Formula, Space group, System, Theory, Remark, Result
2H-NbSe2, P63/mmc, -, r2SCAN+rVV10, -, "calculated monolayer Eg,dir − Eg 1.16 eV; IP of the freestanding monolayer 5.60 eV; work function difference ΔΦ between the two faces of a free-standing layer 0.00 eV; calculated band gap increase from bulk to freestanding monolayer 0.08 eV; isolated-layer net areal moment density m/A 9.5 μB per nm²"
Cu5O4, P4/mbm, -, r2SCAN+U, -, rigidity modulus 31 GPa; modulus of elasticity 87 GPa
MgBeSe₂ (magnesium beryllium selenide), "Pmn2₁, No. 31", -, r2SCAN+rVV10, -, total magnetic moment per atom 0.00 μ_B/atom
Lu₃MgN (lutetium magnesium nitride), "Pm-3m, No. 221", -, r²SCAN, -, rigidity modulus 57.1 GPa; modulus of elasticity 141 GPa
GeSb₂Se₅, "P-1, No. 2", -, HSE06+D3, -, volume per atom 25.7 Å3/atom
Mn₂VS₄ (manganese vanadium sulfide), "C2/m, No. 12", -, r2SCAN+rVV10, -, theoretical density 3.93 g/cm³; energy above the lowest-energy combination of other phases 18 meV per atom; atomisation energy per atom 4.53 eV atom⁻¹; DOS at EF 0.19 per eV per atom
Cd₃SeS₂, "Cc, No. 9", -, r2SCAN+rVV10, -, total magnetic moment per atom 0.00 μ_B/atom
SmAgUO₅ (samarium silver uranium oxide), "C2/m, No. 12", -, r²SCAN, -, formation energy -2.81 eV atom⁻¹
V₅O₆ (vanadium oxide), "P-1, No. 2", -, r²SCAN, -, K0 176 GPa
intermetallic V₂CuSn, "P4/nmm, No. 129", -, r²SCAN, -, formation energy -0.01 eV atom⁻¹
full-Heusler Ba₂HgSn, -, (321)-oriented surface, r2SCAN+rVV10, -, γ_surf 0.64 J m-2
Y₃PdH₅ (yttrium palladium hydride), "Pmmm, No. 47", -, r²SCAN, -, first-step weight loss due to H₂ release 0.12 %
CoZnPF, Cmc21, -, r2SCAN+rVV10, the magnetic order is undecided, maximum local magnetic moment 0.22 μB; magnetisation μ0M 0.04 T; abs(P(EF)) 10 %; magnetic energy difference ΔE = E_other − EFM (lowest-energy other order) 1 meV per magnetic atom
Ir2WO6, P2/c, (102) surface, r²SCAN, -, work function 6.09 eV
Au₄Bi₂S (gold bismuth sulfide), "Cmcm, No. 63", -, r2SCAN+rVV10, -, total magnetic moment per atom 0.00 μ_B/atom
Ba2MgC6O6N6, R-3, -, r²SCAN, -, formation energy -1.32 eV atom⁻¹
YRu2O5, P-1, no spin, r2SCAN+rVV10, -, volume per atom 11.3 Å3/atom
CuNbO₃(CO₂), "P2₁, No. 4", -, r2SCAN+rVV10, -, formation energy -1.77 eV atom⁻¹
NbBi₂Sb (niobium bismuth antimonide), "Cm, No. 8", -, r2SCAN+rVV10, -, total magnetic moment per atom 0.00 μ_B/atom
RhO(OH), "R3m, No. 160", -, r2SCAN+rVV10, -, calculated energy band gap 1.53 eV
FeCo3, P4/mmm, -, r²SCAN, -, formation energy -0.10 eV atom⁻¹
NbCrSn4, F222, -, r²SCAN, -, total magnetic moment per atom 0.00 μ_B/atom
SrNi₄BeSi₃ (strontium nickel beryllium silicide), "Cmcm, No. 63", -, r²SCAN, -, theoretical density 5.55 g/cm³; energy above the lowest-energy combination of other phases 18 meV per atom; atomisation energy per atom 4.78 eV atom⁻¹; DOS at EF 0.54 per eV per atom
Rb₆As₂TeSe₃S₄, "P2₁/m, No. 11", -, HSE06, -, formation energy -0.91 eV atom⁻¹